Simulation summary

Task: estimate the transition-state theory on HSE06-D3(BJ)//r2SCAN+rVV10 with a CCSD(T) cluster correction result for the etch step (*Si)SiI3 → *SiI + SiI2(g) (SiI2 leaving) on H-Si(111) surface with each top Si atom singly terminated (1.15 nm² cell) (remark: r2SCAN+rVV10 missed its lab check on barriers).
Answer: log10 of the first-order rate constant (s⁻¹) for crossing the reaction barrier at 25 °C -14.5, log10 of the first-order rate constant (s⁻¹) for crossing the reaction barrier at 250 °C -2.7 and log10 of the first-order rate constant (s⁻¹) for crossing the reaction barrier at 600 °C 3.6

Q: What does transition-state theory on rev-vdW-DF2//r2SCAN+rVV10 give for the reaction SiH2Cl2(g) → SiHCl2* + H* (dissociative adsorption; SiHCl2 goes to the Ge atom and H to the Si atom) at neighbouring atoms of two dimers in one row (bare Si and bare Ge) on clean Si(001) 2×1 (2.36 nm² cell) (remark: r2SCAN+rVV10 missed its lab check on barriers; the path was followed in a higher electronic state)?
A: The log10(k/s⁻¹) from the adsorbed state at 800 °C is 10.0 and the log10(k/s⁻¹) from the adsorbed state at 1000 °C is 10.3.

Task: estimate the transition-state theory on ωB97M-V//r2SCAN+rVV10 with a CCSD(T) cluster correction result for the reaction O-H* + (O)2GaEt* → (O)3Ga* + C2H6 (later ligand exchange; following O-H* + GaEt3 → O-GaEt2* + C2H6 and then O-H* + O-GaEt2* → (O)2GaEt* + C2H6; the grafted Ga is bonded to two O of the surface) on a-SiO₂ surface, OH coverage 4.1 nm⁻² (1.45 nm² cell) (remark: r2SCAN+rVV10 missed its lab check on barriers; may be largely strain; one patch of a glass that a learned potential made).
Answer: log k (base 10, s⁻¹), 100 °C -13.5, log k (base 10, s⁻¹), 200 °C -8.0, log k (base 10, s⁻¹), 300 °C -4.5 and log k (base 10, s⁻¹), 400 °C -2.0

Q: What does transition-state theory on RPBE//r2SCAN+rVV10 give for the etch step CH2F2(g) → CH2F (on 1 N) + F (on 1 Si) (CH2F2 breaking its C-F bond) on bare β-Si₃N₄(0001) slab (1.50 nm² cell) (remark: not checked against measurements; the surface is metastable, as it has a lower form)?
A: The log10(k/s⁻¹) for barrier crossing from the adsorbed state at 25 °C is 9.3, the log10(k/s⁻¹) for barrier crossing from the adsorbed state at 250 °C is 10.8 and the log10(k/s⁻¹) for barrier crossing from the adsorbed state at 600 °C is 11.6.